Simulation summary

r2SCAN+rVV10 predicts that the ligand transfer F* + SiBr4 → Br* + SiFBr3, which hands Br to a top Zr atom (originally bonded to 6 F) on β-ZrF4(100) slab (1.54 nm^2 surface supercell) (remark: the product has a lower form) has a length of the new Br-Zr bond in the product of 2.50 Å.